Ga3SiSn4Bi4 (Cm, monoclinic) was studied in MS-B86bl (remark: doubtful: it includes the strain energy of another functional's geometry), where its energy of mixing ΔE_mix (reference states: GaSnBi and SiSnBi, both in space group I4mm) equals 5.014 meV/atom.